## Hf2ZrSe5S (space group Cm)
r²SCAN results
D_calc: 6.390 g/cm³
average nearest-neighbor distance: 2.620 angstrom
cell parameter a: 19.49 angstrom
unit-cell parameter b: 3.794 angstrom
c lattice constant: 6.153 angstrom
lattice angle β of the conventional cell: 91.59 deg

## BTe (space group Fmm2, #42)
HSE06+D3 results
D_calc: 5.411 g/cm³
average nearest-neighbor distance: 1.998 angstrom
cell parameter a: 3.527 angstrom
unit-cell parameter b: 15.79 angstrom
c lattice constant: 6.101 angstrom
mean distance d_avg of the 3 nearest atoms from the Te site: 2.284 angstrom

## A15 IrV₃ (space group Pm3̄n, #223), -1.5% uniaxial strain along [001]
r²SCAN results
D_calc: 10.74 g/cm³
average nearest-neighbor distance: 2.432 angstrom
shortest bond length from Ir to its first coordination sphere: 2.630 angstrom
first-shell Ir bond distance (max.): 2.666 angstrom
average transverse strain: 0.348 %

## BaRbF₃ (space group R3c, #161)
HSE06 results
D_calc: 3.884 g/cm³
average nearest-neighbor distance: 2.620 angstrom
cell parameter a: 6.886 angstrom
c lattice constant: 17.48 angstrom
mean distance d_avg of the 6 nearest atoms from the Rb site: 2.867 angstrom